Calculated properties

Within r2SCAN molecular dynamics, the recoil ejection of N from the surface of bare cubic TaN(100) (kick 50° from the outward normal at a random open azimuth to the N atom, which has 5 N-Ta bonds to the surface and is outermost, 0.77 nm² cell at 0 K, one trajectory after a recoil of 11.22 eV) is found to have a force on nitrogen directed back towards the surface at 74.46 fs of 0.25 eV/Å.